Relaxed structures from a DFT study of the etch step (*O)SiCl3 + Cl2(g) → *OCl + SiCl4(g) (Cl2 breaking the last Si-O back bond; once the site has reacted with 2 HCl) on amorphous SiO2 with 4.1 OH per nm²

They can include metastable forms, forms that only their symmetry keeps from distorting, and reference structures, such as a clean host or a free molecule. Many lattices were held, and may come from another functional. Learned potentials proposed many of the starting structures, and made any amorphous part.

A slab (1 Cl, 13 H, 59 O and 28 Si atoms), relaxed in r2SCAN+rVV10 with the first 34 atoms held:
101
Lattice="12.0481 0 0 -0.1842 12.0409 0 0 0 27.5" pbc="T T F"
H 6.495 8.504 6
H 1.397 2.37 6.221
H 5.891 4.253 6.189
H 11.44 11.547 6.236
O 0.269 11.59 6.618
O 0.771 2.226 6.933
O 8.161 3.645 7.092
H 10.634 4.226 7.212
Si 6.606 3.958 7.436
Si 6.571 8.685 7.449
Si 0.771 0.764 7.654
O 7.192 10.182 7.744
H 2.94 4.14 7.884
Si 9.444 3.98 8.027
O 5.941 2.668 8.148
O 7.549 7.546 8.092
O 5.076 8.57 8.086
O 2.237 0.405 8.21
O 6.488 5.182 8.481
O 9.145 0.083 8.704
O 11.695 0.874 8.784
O 9.067 5.368 8.81
O 3.884 10.753 8.875
O 9.703 2.679 8.951
Si 7.654 6.183 8.968
Si 7.948 10.878 9
Si 3.326 0.06 9.346
Si 10.2 1.178 9.301
Si 4.285 9.267 9.312
O 8.806 9.659 9.647
O 2.968 8.441 9.835
O 6.863 11.426 10.101
O 5.329 9.28 10.562
O 2.308 11.819 10.685
Si 2.943 4.269 9.351
O 2.968 5.867 9.492
Si 5.346 2.52 9.649
O 4.482 1.149 9.66
O 4.312 3.703 10.002
O 1.711 3.581 10.188
O 7.345 6.468 10.527
Si 2.871 7.021 10.59
O 6.584 2.675 10.679
O 10.266 1.043 10.906
Si 9.267 9.524 11.197
O 1.458 6.794 11.353
O 10.821 9.888 11.381
O 4.174 7.034 11.569
Si 1.283 3.247 11.731
Si 7.147 11.531 11.713
O 11.722 3.058 11.81
O 9.009 8.041 11.756
O 9.045 3.147 11.917
Si 4.988 8.412 11.919
Si 10.371 2.195 12.046
Si 7.523 2.546 11.995
Si 7.684 7.133 11.952
O 8.385 10.56 12.063
Si 2.057 0.274 12.15
O 7.768 0.965 12.152
O 2.043 1.898 12.247
O 0.362 11.779 12.301
O 6.436 8.024 12.505
O 1.693 4.523 12.673
Si 11.661 10.396 12.654
O 5.951 11.177 12.748
Si 1.221 6.077 12.789
O 3.996 9.235 12.887
O 0.63 9.205 13.038
O 7.999 6.044 13.089
O 6.739 3.106 13.294
O 11.742 6.139 13.35
O 2.789 11.607 13.281
O 10.406 1.471 13.494
O 2.045 7.035 13.836
H 7.21 3.68 13.928
O 10.709 10.842 13.903
Si 3.441 10.289 13.983
Si 1.298 8.421 14.303
H 6.5 1.52 14.351
Si 6.075 11.29 14.4
Si 10.84 0.313 14.517
Si 8.232 6.262 14.685
O 6.58 0.734 14.915
Si 11.297 6.563 14.878
O 9.724 6.85 14.929
O 2.354 9.485 14.91
O 4.639 10.762 14.94
O 7.184 10.243 14.98
H 8.061 10.623 15.115
O 0.199 0.756 15.184
O 8.043 4.731 15.22
O 0.092 7.923 15.273
H 7.188 8.195 15.256
O 7.166 7.234 15.394
O 9.591 0.283 15.628
H 0.603 0.177 15.836
O 11.574 5.371 15.94
H 8.167 4.521 16.148
H 0.426 5.089 16.113
Cl 9.813 11.362 16.965

A slab (1 Cl, 13 H, 59 O and 28 Si atoms), relaxed in r2SCAN+rVV10 with the first 34 atoms held:
101
Lattice="12.0481 0 0 -0.1842 12.0409 0 0 0 27.5" pbc="T T F"
H 6.495 8.504 6
H 1.397 2.37 6.221
H 5.891 4.253 6.189
H 11.44 11.547 6.235
O 0.269 11.591 6.618
O 0.771 2.226 6.933
O 8.161 3.645 7.092
H 10.633 4.226 7.212
Si 6.606 3.958 7.436
Si 6.571 8.685 7.449
Si 0.771 0.764 7.654
O 7.192 10.182 7.743
H 2.94 4.14 7.884
Si 9.444 3.98 8.027
O 5.941 2.668 8.148
O 7.549 7.546 8.092
O 5.076 8.57 8.086
O 2.237 0.405 8.21
O 6.488 5.182 8.481
O 9.145 0.083 8.704
O 11.695 0.874 8.784
O 9.067 5.368 8.81
O 3.884 10.753 8.875
O 9.703 2.679 8.951
Si 7.654 6.183 8.968
Si 7.948 10.878 9
Si 3.326 0.06 9.347
Si 10.2 1.178 9.301
Si 4.285 9.267 9.312
O 8.806 9.659 9.647
O 2.968 8.441 9.835
O 6.863 11.426 10.101
O 5.329 9.28 10.562
O 2.308 11.819 10.685
Si 2.945 4.269 9.35
O 2.965 5.867 9.494
Si 5.345 2.52 9.647
O 4.481 1.151 9.659
O 4.315 3.706 10.001
O 1.715 3.572 10.181
O 7.346 6.465 10.528
Si 2.869 7.022 10.591
O 6.583 2.673 10.677
O 10.264 1.046 10.907
Si 9.266 9.525 11.198
O 1.455 6.793 11.353
O 10.816 9.892 11.392
O 4.172 7.035 11.57
Si 1.283 3.245 11.723
Si 7.146 11.533 11.713
O 11.72 3.066 11.796
O 9.01 8.041 11.756
O 9.039 3.156 11.904
Si 4.987 8.412 11.92
Si 10.367 2.207 12.036
Si 7.521 2.547 11.992
Si 7.686 7.131 11.951
O 8.381 10.558 12.065
Si 2.055 0.269 12.152
O 7.769 0.967 12.151
O 2.035 1.896 12.253
O 0.359 11.781 12.296
O 6.436 8.018 12.505
O 1.694 4.52 12.665
Si 11.653 10.406 12.666
O 5.951 11.179 12.749
Si 1.214 6.072 12.788
O 4 9.235 12.891
O 8.009 6.043 13.09
O 0.613 9.21 13.057
O 6.738 3.1 13.294
O 11.726 6.128 13.331
O 2.788 11.598 13.278
O 10.402 1.502 13.492
O 2.028 7.035 13.835
H 7.193 3.695 13.922
O 10.7 10.87 13.908
Si 3.437 10.285 13.989
Si 1.29 8.423 14.312
H 6.527 1.508 14.357
Si 6.074 11.283 14.401
Si 10.847 0.339 14.513
Si 8.227 6.258 14.687
O 6.589 0.722 14.924
Si 11.316 6.544 14.867
O 9.737 6.792 14.945
O 2.363 9.466 14.915
O 4.637 10.762 14.941
O 7.175 10.22 14.973
H 8.054 10.584 15.133
O 0.249 0.623 15.176
O 7.991 4.735 15.235
H 7.193 8.212 15.241
O 0.081 7.915 15.28
O 7.181 7.252 15.394
H 0.423 1.493 15.544
O 9.611 0.382 15.631
O 11.751 5.334 15.866
H 7.854 4.585 16.173
H 0.239 5.572 16.625
Cl 9.711 11.411 16.96
